DFT results

compound; symmetry; method; result
tetragonal ordered Ba0.5Ca0.5Se; P4/nmm; r2SCAN+rVV10; "conduction-band density-of-states effective mass 0.68 m_e; effective density of states in the conduction band at 300 K 1.4e+19 cm⁻³; energy separation to the next conduction band 0.46 eV; valence-band hole effective mass 0.89 m_e; m*_DOS,h 1.7 m_e; valence band effective density of states N_v at 300 K 5.5e+19 cm⁻³"
monoclinic NaHgMnCl5; C2/c; r2SCAN+U+rVV10; "conduction-band density-of-states effective mass 0.62 m_e; effective density of states in the conduction band at 300 K 1.2e+19 cm⁻³; energy separation to the next conduction band of the same spin 0.42 eV; valence-band hole effective mass 4.7 m_e; m*_DOS,h 5.6 m_e; valence band effective density of states N_v at 300 K 3.4e+20 cm⁻³"
Nd2MoN4; Fddd; DFT-r2SCAN; "conduction-band density-of-states effective mass 0.38 m_e; effective density of states in the conduction band at 300 K 5.9e+18 cm⁻³; energy separation to the next conduction band 1.14 eV; valence-band hole effective mass 1.7 m_e; m*_DOS,h 3.0 m_e; valence band effective density of states N_v at 300 K 1.3e+20 cm⁻³"
triclinic CH2N4; P1; r2SCAN+rVV10; "conduction-band density-of-states effective mass 2.2 m_e; effective density of states in the conduction band at 300 K 8.4e+19 cm⁻³; energy separation to the next conduction band 1.64 eV; valence-band hole effective mass 6.6 m_e; m*_DOS,h 16 m_e; valence band effective density of states N_v at 300 K 1.6e+21 cm⁻³"
SrAgPoF; P4/nmm; DFT-r2SCAN; "conduction-band density-of-states effective mass 0.17 m_e; effective density of states in the conduction band at 300 K 1.8e+18 cm⁻³; energy separation to the next conduction band 1.63 eV; valence-band hole effective mass 0.53 m_e; m*_DOS,h 4.0 m_e; valence band effective density of states N_v at 300 K 2e+20 cm⁻³"
trigonal TlHgIrCl6; P312; r2SCAN+rVV10; "conduction-band density-of-states effective mass 1.2 m_e; effective density of states in the conduction band at 300 K 3.1e+19 cm⁻³; energy separation to the next conduction band 0.63 eV; valence-band hole effective mass 2.0 m_e; m*_DOS,h 3.3 m_e; valence band effective density of states N_v at 300 K 1.5e+20 cm⁻³"
monoclinic Ba2NpHfO6; C2/m; DFT-r2SCAN; "conduction-band density-of-states effective mass 31 m_e; effective density of states in the conduction band at 300 K 4.4e+21 cm⁻³; energy separation to the next conduction band of the same spin 0.21 eV; valence-band hole effective mass 13 m_e; m*_DOS,h 16 m_e; valence band effective density of states N_v at 300 K 1.6e+21 cm⁻³"
monoclinic Sr7Ir4O15; P21; DFT-r2SCAN; "conduction-band density-of-states effective mass 2.1 m_e; effective density of states in the conduction band at 300 K 7.8e+19 cm⁻³; energy separation to the next conduction band 0.19 eV; valence-band hole effective mass 8.6 m_e; m*_DOS,h 10 m_e; valence band effective density of states N_v at 300 K 8.3e+20 cm⁻³"
monoclinic FrAgAu2S2; C2/m; r2SCAN+rVV10; "conduction-band density-of-states effective mass 0.41 m_e; effective density of states in the conduction band at 300 K 6.6e+18 cm⁻³; energy separation to the next conduction band 0.50 eV; valence-band hole effective mass 0.52 m_e; m*_DOS,h 0.54 m_e; valence band effective density of states N_v at 300 K 9.9e+18 cm⁻³"
trigonal Cd2MnI6; P-31m; r2SCAN+U+rVV10; "conduction-band density-of-states effective mass 2.1 m_e; effective density of states in the conduction band at 300 K 7.8e+19 cm⁻³; energy separation to the next conduction band of the same spin 0.10 eV; valence-band hole effective mass 1.8 m_e; m*_DOS,h 4.9 m_e; valence band effective density of states N_v at 300 K 2.7e+20 cm⁻³"
rhombohedral TiP2Se6; R3; r2SCAN+rVV10; "conduction-band density-of-states effective mass 7.9 m_e; effective density of states in the conduction band at 300 K 5.6e+20 cm⁻³; energy separation to the next conduction band 0.10 eV; valence-band hole effective mass 1.6 m_e; m*_DOS,h 5.1 m_e; valence band effective density of states N_v at 300 K 2.9e+20 cm⁻³"
tetragonal Rb3Mg2Br2Cl5; I4/mmm; r2SCAN+rVV10; "conduction-band density-of-states effective mass 0.41 m_e; effective density of states in the conduction band at 300 K 6.7e+18 cm⁻³; energy separation to the next conduction band 0.66 eV; valence-band hole effective mass 3.2 m_e; m*_DOS,h 4.5 m_e; valence band effective density of states N_v at 300 K 2.4e+20 cm⁻³"
ReAlGe; I4mm; DFT-r2SCAN; "conduction-band density-of-states effective mass 0.99 m_e; effective density of states in the conduction band at 300 K 2.5e+19 cm⁻³; energy separation to the next conduction band 1.38 eV; valence-band hole effective mass 0.36 m_e; m*_DOS,h 1.1 m_e; valence band effective density of states N_v at 300 K 2.8e+19 cm⁻³"
trigonal CsNaHfF6; P-31c; DFT-r2SCAN; "conduction-band density-of-states effective mass 0.59 m_e; effective density of states in the conduction band at 300 K 1.1e+19 cm⁻³; energy separation to the next conduction band 0.67 eV; valence-band hole effective mass 6.9 m_e; m*_DOS,h 5.0 m_e; valence band effective density of states N_v at 300 K 2.8e+20 cm⁻³"
Eu2(CN2)F2; P-3m1; DFT-r2SCAN; "conduction-band density-of-states effective mass 0.63 m_e; effective density of states in the conduction band at 300 K 1.3e+19 cm⁻³; energy separation to the next conduction band of the same spin 1.36 eV; energy separation to the opposite-spin conduction band minimum 0.15 eV; m*_DOS,h 39 m_e; valence band effective density of states N_v at 300 K 6.2e+21 cm⁻³"
trigonal K3LiZn2F8; P-3m1; DFT-r2SCAN; "conduction-band density-of-states effective mass 0.67 m_e; effective density of states in the conduction band at 300 K 1.4e+19 cm⁻³; energy separation to the next conduction band 2.25 eV; valence-band hole effective mass 7.4 m_e; m*_DOS,h 24 m_e; valence band effective density of states N_v at 300 K 2.9e+21 cm⁻³"